DFT results

CrB (Cmcm), O substituting for B, 1 in 12 / r2SCAN (remark: doubtful: it includes the strain energy of another functional's geometry) / energy of substitution: 0.82 eV
cotunnite-type zirconium oxide, (001) facet, 12.9 Å film / r2SCAN / EA: 4.11 eV; vs expt.: ZrO2 (phase not stated): electron affinity 2.5 eV
hexagonal NaCdP (P63mc, no. 186), Li dopant on a Cd site, 1 in 8 / MACE-MPA-0 (machine-learned potential) / energy of substitution: -0.38 eV
trigonal TaZrN (P31m, no. 157) / PBEsol / DOS near EF (about ±0.4 eV): 0.450 states/eV per atom